First-principles data

Ta2S5 (C2/c, No. 15) was studied in r²SCAN+rVV10, where its net moment equals 0.00 μB per atom.

Within r²SCAN+rVV10, ordered InAs0.2P0.8 (P-4m2, No. 115) is found to have a net moment of 0.00 μB per atom.